When a ferroelectric Pca2_1 Hf0.5Zr0.5O2(001) film sandwiched between Pt(111) electrodes under short-circuit conditions (8 cation planes thick, ordered alloy, fcc Pt strained to fit the film, abrupt single-domain model, polarization counted from cubic fluorite) is calculated with self-consistent HSE06 on r2SCAN+rVV10 geometries (remark: not checked against measurements; the electrode is strained by up to 5.7%; an electrode reconstructed; a hybrid is unreliable in the metal), the out-of-plane internal field E_int in the film (positive if parallel to the polarization) is 2.2 MV/cm.
When a loss peak (mostly the O-H stretch of hydrogen-bonded OH bonded to Si) in the infrared difference spectrum (after less before, reacting groups only, field normal to the surface, 20 cm-1 line width) of the step O-H* + HfCl4 → O-HfCl3* + HCl on α-quartz SiO2(10-10) surface with 7.6 vicinal silanols/nm² (1.3 nm² cell) is calculated with r2SCAN+rVV10 (remark: not checked against measurements; the product may have lower forms), the decrease in IR intensity per cell (single-line equivalent, matched by peak height) is 1.6 km/mol.
When a Zr atom (bonded to 4 Cl, and to 2 O of the surface) of intact adsorbed ZrCl4 on bare non-crystalline Al2O3 (coverage 0.90 per nm²) is calculated with r2SCAN+rVV10 (remark: one small patch, and a learned potential made the glass; at best metastable, as a reacted form is lower), the shortest Zr-Cl bond distance is 2.37 Å, the maximum Zr–Cl bond length is 2.60 Å, the minimum Zr–O bond distance to the substrate is 2.15 Å, the longest Zr–O(surf) bond length is 2.16 Å and the perpendicular height above the outermost heavy atom of the adsorbate-free substrate is 1.5 Å.
We ran r²SCAN on an ordered alloy with Mg on 1 of 8 In sites in InP (space group F-43m) (neutral In7MgP8 cell of symmetry F-43m, in shear on (111) along [11-2], other stresses relaxed) (remark: not checked against measurements; earlier instabilities weren't tested) and found that its theoretical shear strength at the first true-stress peak is 3.97 GPa, its critical engineering shear strain at the stress peak is 38.5 % and its solute-induced relative change in the ideal shear strength (ISS) of the host is -16.5 %.
We ran HSE06 on the S-vacancy pair (S_N–V_B) in boron nitride (BN) (space group F-43m, No. 216) (in its lowest form at each charge) (remark: not checked against measurements) and found that its ε(-/2-) − E_v is 3.41 eV, its pressure coefficient of ε(-1/-2) − E_V is 17 meV/GPa and its pressure coefficient of the (-1/-2) transition level relative to the conduction band, as depth below the CBM is -14 meV/GPa.
We ran rev-vdW-DF2 on an isolated Zr adatom on the bare RuAl(110) surface and found that its shortest adatom–Ru bond length at the saddle point of the hop with the lowest activation energy is 2.18 Å, its h_TS of the easiest hop (zero at the clean surface's outermost atom) is 1.92 Å, its Bader charge at the transition state of the lowest-barrier hop is 0.94 e and its Hirshfeld spin moment (absolute value) of the diffusing adatom at the top of the lowest hopping barrier is 0.00 μ_B.
We ran HSE06 + transition-state theory with r2SCAN prefactors on interstitial H in amorphous In-Ti oxide (In:Ti = 5:1) (155-atom sample no. 6) (remark: a learned potential made the glass; the activation energy is too high, to judge by measurements on In-Ga-Zn oxides) and found that its log D (base 10, D in cm²/s) for the +1 charge state at 100 °C is -18.8, its log D (base 10, D in cm²/s) for the +1 charge state at 200 °C is -14.9, its log D (base 10, D in cm²/s) for the +1 charge state at 300 °C is -12.5 and its log D (base 10, D in cm²/s) for the +1 charge state at 400 °C is -10.8.
When CH3C(CH3)N adsorbed on Al/Cu-terminated η2-CuAl(001) (axes b < c < a) is calculated with r2SCAN+rVV10//rev-vdW-DF2 (remark: the same calculation in rev-vdW-DF2 missed its lab check), the E_form (ref. CH4(g), NH3(g), H2(g)) is 1.98 eV.
We ran finite-field PBEsol on those unreacted N-H bonds that were held in place (10 per cell) around the step N-H* + HfI4 → N-HfI3* + HI on NH2/NH-terminated β-Si3N4(0001) (6.0 NH2 nm⁻², 6.0 NH nm⁻²) (1.5 nm² cell) (remark: not checked against measurements; the product may have lower forms; each bond is taken as a local mode) and found that its sum of the infrared intensities of their stretching vibrations after the step, for light polarized along the surface normal is 86 km/mol.
We ran r²SCAN on an O atom (bonded to 4 Zn; 2.67 Å from the defect) at an O vacancy (charge +2; the missing O was bonded to 1 Ga and 3 Zn; nearest metals Zn at 2.1 Å, Zn at 2.3 Å, Zn at 2.5 Å, Ga at 3.1 Å and Zn at 3.3 Å) in Ga-Zn-O in the amorphous phase (Ga:Zn at. ratio 1:2) (remark: such values missed their lab check; a learned potential made the glass; includes a lasting rearrangement of the glass) and found that its oxygen-17 quadrupolar coupling C_Q is 3.73 MHz and its asymmetry parameter η of the electric field gradient tensor is 0.10.
We ran ωB97X-D3(BJ) on the gas-phase reaction Si(CH3)3(OCH3) + CH3OH → Si(CH3)2(OCH3)2 + CH4 and found that its d(Si–O) of the new bond in the first product is 1.65 Å, its Mayer's bond order for the new silicon-oxygen bond in the first-listed product is 1.15, its Si Hirshfeld charge (first product) is 0.47 e, its H-C bond length in the second product (bond formed by the reaction) is 1.10 Å and its Mayer bond order of the new H-C bond in the second product is 1.00.
We ran r²SCAN on TaAl3 (space group I4/mmm) (D022 structure, under a constant hydrostatic pressure of 8 GPa, in tension along [100], other stresses relaxed, stress and strain counted from the hydrostatic state) and found that its volume change at 1% tensile strain is 0.5 %, its volume change at 2.5% tensile strain is 1.3 %, its volume change at 5% tensile strain is 2.6 %, its volume change at 7.5% tensile strain is 4.0 %, its volume change at 10% tensile strain is 5.4 % and its volume change at 12.5% tensile strain is 6.6 %.
We ran r2SCAN with semicore states on a Zn atom (bonded to 4 O at 1.96 to 2.03 Å) in amorphous InGaZnO_x (In/Ga/Zn molar ratio 2/3/1) (defect-free, quenched sample 3) (remark: such values missed their lab check; a learned potential made the glass; the sign means little, as η is near 1) and found that its ⁶⁷Zn quadrupole coupling constant (C_Q) is -13.2 MHz.
When a C atom (in C8H19N2Ta; bonded to 3 H and C; one of 5 alike) of the adsorbed product of the step O-H* + O-Ta(NtBu)(NEt2)2* → (O)2Ta(NtBu)(NEt2)* + HNEt2 (earlier: Ta(NtBu)(NEt2)3 binds at O-H and loses NEt2 as HNEt2) on amorphous InGaZnO4 with 6.9 OH per nm² (coverage 0.86 per nm²) is calculated with r2SCAN+rVV10 (remark: one small patch, and a learned potential made the glass; the surface is metastable, as it has a lower form; the product may have lower forms), the bonded C–H distance is 1.09 Å, the bond distance R(C–C) is 1.53 Å and the perpendicular height above the outermost heavy atom of the adsorbate-free substrate is 2.9 Å.
When a V_O defect in the vicinity of the interface between Al2O3 and the In-terminated (001) surface of InP (5.8 Å into the amorphous Al2O3 from interface 1, the upper cation-terminated (001) face of InP against Al2O3, at a site bonded to 3 Al) is calculated with HSE06 (remark: one site in one model; one charge is only metastable; this method missed its lab check), the (+1/0) charge transition level above the VBM of InP is 1.90 eV, the distance below the InP CBM of the Fermi level at which charge states +1 and 0 have equal formation energy is -0.58 eV, the (+1/0) charge transition level above the VBM of amorphous Al2O3 is 3.35 eV and the (+1/0) charge transition level below the CBM of amorphous Al2O3 is 2.08 eV.
We ran LC-ωPBE-D3(BJ)/SMD//B3LYP-D4 on Si–O bond scission by the F⁻ ion in water for the SiH2(OSiH3)–OSiH3 cluster model of hydrogen silsesquioxane (HSQ) (3 further explicit waters, etchant at 1 mol/L, associative path) (remark: this method missed its lab check; no saddle was found, so a constrained structure stands in for it) and found that its Gibbs free energy change at 25 °C from the separated reactants to transition state 1 (Si-F bond-forming step) is 53.5 kJ/mol and its ΔG_TS2 relative to the free reactants (Si-O breaking, T = 25 °C) is 74.5 kJ/mol.
When Ca on Y's site next to N on O's site in cubic Y2O3 (space group Ia-3) (charge +1, spin 1/2, on the Y site with 6 O at a mean 2.28 Å, about C1 symmetry, nucleus: Y with 6 O at 2.24 to 2.35 Å, 5.01 Å from the atom with the most spin) is calculated with r2SCAN on HSE06 geometries (remark: the isotropic part lacks core polarization), the isotropic hyperfine constant a of yttrium-89 is -2.05 MHz and the A_dip(⁸⁹Y) (A∥ = A_iso + 2A_dip) is -0.21 MHz.
When oxygen interstitial close to the amorphous HfO2/amorphous InGaZnO4 interface (0.8 Å into the amorphous InGaZnO4 from interface 2, bonded to 1 Hf + 1 In + 1 O at charge +1, bonded to 1 Ga + 2 Hf at charge -2) is calculated with HSE06 (remark: one site in one model; the defect moves or rebonds away from this site; its depth differs with its charge), the total spin magnetization in charge state -1 is 1 μ_B, the nearest-neighbour distance of the O atom (O–Ga), q = -1 is 1.994 Å, the IAO atomic charge of O for the defect in charge state -1 is -0.85 e and the highest Hirshfeld atomic spin density, on O, q = -1 is 0.74 μ_B.
We ran CCSD(T)//ωB97X-D3(BJ) on the gas-phase oxidative addition MoI4 + CH3OH → MoH(CH3O)I4 (remark: the same calculation in ωB97M-V missed its lab check on transition metals' reaction enthalpies) and found that its reaction enthalpy ΔH_r (298 K) is 60.1 kJ/mol.
We ran LDA on wurtzite ZnO with Ca on 8.33% of the cation sites ((0001) film at +3% biaxial strain, one quasi-random Zn44Ca4O48 cell, uniform polarization reversal through the layered hexagonal structure) (remark: the same calculation in r2SCAN+rVV10 missed its lab check; real films switch at far lower fields) and found that its ideal coercive field from the steepest point of the switching energy profile, forward is 15.0 MV/cm and its intrinsic coercive field from max. dE/dP along the path, backward switching is 15.0 MV/cm.
When the La-H pair (La_Hf–H_i) in ordered Hf0.5Zr0.5O2 (space group Pc, No. 7) (polar orthorhombic phase, Hf and Zr in alternate (001) planes, charge -1, spin 1/2, about C1 symmetry, nucleus: H with 1 O at 1.02 Å, 1 Hf at 2.42 Å and 1 La at 2.46 Å, part of the defect, 2.63 Å from the atom with the most spin) is calculated with DD-PBE0 on HSE06 geometries (remark: this charge is never the stable one), the ¹H Fermi contact coupling is 25.7 MHz, the axial component b of the ¹H hyperfine tensor (with A∥ = a + 2b) is 19.0 MHz and the Voronoi spin population of the atom is 0.238 electrons.
When gaseous LaEt3⁺ (doublet, cation of: triethyllanthanum) is calculated with ωB97X-D3(BJ), the minimum center–ligand bond length r(La–C) is 2.399 Å, the longest center-to-ligand La–C distance is 2.882 Å, the smallest angle subtended at lanthanum by two bonded carbon atoms is 107 degrees and the θ_max(C–La–C) is 108 degrees.
When aqueous acid attack by H3O⁺ on cluster-modeled SiO2 (Si(OH)3-OSi(OH)2F) with hydrolytic Si-O bond rupture (3 further explicit waters, etchant at 1 mol/L, associative path) is calculated with PBE0-D3(BJ)/SMD//B3LYP-D4 (remark: this method missed its lab check; probably too high, as the hydronium must stay beside the bond), the free energy of the pre-reaction complex with respect to the isolated reactants at 25 °C is 25.2 kJ/mol, the first transition-state free energy with respect to infinitely separated reactants (silicon–oxygen bond formation and hydrogen transfer, 25 °C) is 65.2 kJ/mol, the Gibbs free energy of the first intermediate (adduct) relative to the separated reactants at 25 °C is 59.3 kJ/mol, the G_rel of the 2nd TS (2 H transfers, T = 25 °C, zero at isolated reactants) is 86.7 kJ/mol, the Gibbs free energy of the second intermediate (adduct) relative to the separated reactants at 25 °C is 87.5 kJ/mol and the ΔG(separated reactants → product complex) at 25 °C is 43.5 kJ/mol.
We ran rev-vdW-DF2 on CH2CHCH* dissociation to CH2CCH* and H* on the Al/Rh-terminated RhAl(110) surface at a preadsorbed Al(CH3) coverage of 5.9 nm⁻² (1.01 nm² cell) (remark: this method missed its lab check on clean surfaces' barriers; the layer rearranges into a higher form than its reference, and a lower one may exist; an adsorbed state may be short-lived; the barrier may be far too high, as the path may not begin at the reactant's lowest pose; only an estimate, as no saddle converged) and found that its activation barrier relative to the adsorbed reactant is 1.17 eV.
We ran LDA on SnS-structured monolayer PbSnSSe with Sn and S uppermost and Pb and Se lowermost (relaxed from a polar start) (remark: not checked against measurements) and found that its armchair-direction cell parameter is 4.258 Å, its zigzag lattice constant is 4.140 Å, its vertical distance between the topmost and bottommost atoms is 2.81 Å, its polar displacement of the metal atoms along the armchair direction is 0.210 Å, its 2D polarization (in-plane) is 179 pC/m and its electrostatic potential step ΔV (upper minus lower vacuum) is -0.520 V.
When arsenic vacancy (V_As) in the vicinity of the Al2O3/In0.5Ga0.5As(110) interface (9.1 Å into the In0.5Ga0.5As from interface 2, the lower (110) face of In0.5Ga0.5As against Al2O3, at a site bonded to 2 Ga + 2 In) is calculated with HSE06 (remark: one site in one model; a metastable level; this method missed its lab check), the Franck–Condon (vertical) charge transition level, +3 → +2, above the In0.5Ga0.5As valence band edge is 0.55 eV, the Franck-Condon shift in the final state of the +3 → +2 charge transition is 0.50 eV, the Franck–Condon (vertical) charge transition level, +2 → +3, above the In0.5Ga0.5As valence band edge is -0.55 eV, the Franck-Condon shift in the final state of the +2 → +3 charge transition is 0.60 eV and the mass-weighted structural difference between the equilibrium geometries in charge states +3 and +2 is 9.9 amu^½ Å.
We ran ωB97M-V//r2SCAN+rVV10 on the ligand transfer F* + AlCl(CH3)2 → Cl* + AlF(CH3)2, which hands Cl to a top Al atom (originally bonded to 6 F; already with 2 Cl in place of as many F) on α-AlF3(01-12) at its sixfold site (1.92 nm² cell) (remark: not checked against measurements; the ligand ends on another atom) and found that its ΔE (separated reactants → separated products) is 0.10 eV.
We ran ωB97X-D3(BJ) on gas-phase AlH(CH3)2 + CH3C(O)OH ⟶ AlH(CH3C(O)O)(CH3) + CH4 and found that its Al–C interatomic distance for the bond that reacts in the first reactant is 1.95 Å, its Mayer bond order of the reacting Al-C bond in the first reactant is 1.06, its q_Hirshfeld(Al) in the first reactant is 0.55 e, its d(H–O) of the reacting bond in the second reactant is 0.97 Å and its H-O Mayer BO (reacting bond, reactant 2) is 0.95.
When the Ba-Cu pair (Ba_Hf–Cu_i) in baddeleyite-type hafnia (charge 0, spin 1/2, about C1 symmetry) is calculated with r2SCAN on HSE06 geometries, the net spin magnetization summed over all Ba sites is 0.00 electrons, the net spin magnetization summed over all Cu sites is 0.56 electrons, the net spin magnetization summed over all Hf sites is -0.01 electrons and the net spin magnetization summed over all O sites is 0.45 electrons.
When the gas-phase dissociative ionization e⁻ + SbCl2(NHtBu) → SbCl2 + NHtBu⁺ (rearranged) + 2 e⁻ is calculated with ωB97M-V//ωB97X-D3(BJ) (remark: not checked against measurements), the thermodynamic threshold energy at 0 K is 7.61 eV.
We ran r2SCAN on HSE06 geometries on a substitutional W impurity at the Ga site in beta-gallium(III) oxide (space group C2/m, No. 12) (charge 0, spin 3/2, on the Ga site with 6 O at a mean 2.00 Å, about Cs symmetry, nucleus: Ga with 6 O at 1.92 to 2.08 Å, 3.1 Å from the atom with the most spin, mean of 2 alike) (remark: the isotropic part lacks core polarization; in a test radical the isotropic part was over 25% off the all-electron value) and found that its isotropic hf interaction constant a of ⁶⁹Ga is 94.9 MHz and its Ga-69 dipolar hyperfine constant A_dip (A∥ = A_iso + 2A_dip) is 0.83 MHz.
When Cu substituting for Si at the coincidence interface of tetragonal MoSi2(110) with N-terminated TiN(111) (one solute atom per 0.71 nm², matched at 4:9 surface cells, rotated by 0.1°, TiN strained by 0.9% and 0.6%) is calculated with r²SCAN (remark: this method missed its lab check; an idealized interface, with no sites tried inside the TiN; the fracture surfaces are metastable), the change in ideal work of separation per segregant atom, Rice-Wang thermodynamic model, segregant on the TiN fracture surface (negative if embrittling) is -0.29 eV and the areal change in work of separation caused by the solute (negative if embrittling), solute on the TiN fracture surface is -0.07 J/m2.